{"formula": "C12H6O2Br4", "sg": "C2", "xc": "r²SCAN+rVV10", "hole mass (along a) [m_e]": 0.96, "hole mass (along b) [m_e]": 2.3, "hole mass (normal to the ab plane) [m_e]": 13}
{"formula": "PbBiO2Cl", "sg": "Cmcm", "xc": "r²SCAN", "hole mass (along b) [m_e]": 1.8, "hole mass (along c) [m_e]": 1.8, "hole mass (along a) [m_e]": 2.4}
{"formula": "trigonal Bi3Mn4O12(NO3)", "sg": "P312, No. 149", "xc": "r²SCAN+U+rVV10", "hole mass (in the ab plane) [m_e]": 1.0, "hole mass (along c) [m_e]": 1.7}
{"formula": "monoclinic Tl3DyAc2Te6", "sg": "C2/m, No. 12", "xc": "r²SCAN+rVV10", "hole mass (at 8° from the normal to the ab plane) [m_e]": 0.24, "hole mass (across that direction) [m_e]": 0.30}
{"formula": "triclinic C8H15NO6", "sg": "P1, No. 1", "xc": "r²SCAN+rVV10", "hole mass (along a) [m_e]": 1.6}
{"formula": "monoclinic K4Na2Fe(HF2)3F6", "sg": "P2, No. 3", "xc": "r²SCAN+U", "hole mass (along a) [m_e]": 4.8, "hole mass (along b) [m_e]": 11}
{"formula": "orthorhombic Cs5TcO4Cl2", "sg": "Amm2, No. 38", "xc": "r²SCAN+rVV10", "hole mass (along a) [m_e]": 13}
{"formula": "monoclinic C4H4N4O", "sg": "P2_1/c, No. 14", "xc": "r²SCAN+rVV10", "hole mass (along b) [m_e]": 8.1, "hole mass (at 3° from a) [m_e]": 16}
{"formula": "orthorhombic Sr2TbInS5", "sg": "Cmc2_1, No. 36", "xc": "r²SCAN", "hole mass (along c) [m_e]": 1.1, "hole mass (along a) [m_e]": 1.3, "hole mass (along b) [m_e]": 4.5}
{"formula": "rhombohedral BaCo2(AsO4)2", "sg": "R-3, No. 148", "xc": "r²SCAN+U", "hole mass (in the ab plane) [m_e]": 9.9}
{"formula": "rhombohedral KAg2YCl6", "sg": "R3, No. 146", "xc": "r²SCAN+rVV10", "hole mass (in the ab plane) [m_e]": 2.1, "hole mass (along c) [m_e]": 1.4}
{"formula": "trigonal PbMgNiF6", "sg": "P-31c, No. 163", "xc": "r²SCAN+U", "hole mass (in the ab plane) [m_e]": 2.6, "hole mass (along c) [m_e]": 1.9}
{"formula": "tetragonal RbAuH3", "sg": "I4/mmm, No. 139", "xc": "r²SCAN", "hole mass (in the ab plane) [m_e]": 0.31, "hole mass (along c) [m_e]": 3.2}
{"formula": "monoclinic ReF5", "sg": "C2/c, No. 15", "xc": "r²SCAN+rVV10", "hole mass (at 2° from [10−1]) [m_e]": 7.5, "hole mass (at 16° from [101]) [m_e]": 16, "hole mass (along b) [m_e]": 34}
{"formula": "La3CrTi3O12", "sg": "P1", "xc": "r²SCAN+U", "hole mass (at 2° from the normal to the ac plane) [m_e]": 5.6, "hole mass (at 2° from a) [m_e]": 10}
{"formula": "monoclinic C20H18OS", "sg": "P2_1, No. 4", "xc": "r²SCAN+rVV10", "hole mass (at 12° from c) [m_e]": 7.1, "hole mass (along b) [m_e]": 7.7, "hole mass (at 12° from the normal to the bc plane) [m_e]": 15}